Computed values

Task: estimate the HSE06-D3(BJ)//r²SCAN+rVV10 result for the etch reaction InF3(s) + CH3CN(g) → InF3(CH3CN)(g) of InF3 (bulk) (R-3c) (remark: only r2SCAN+rVV10 has a lab check's verdict).
Answer: overall reaction energy per atom removed 2.19 eV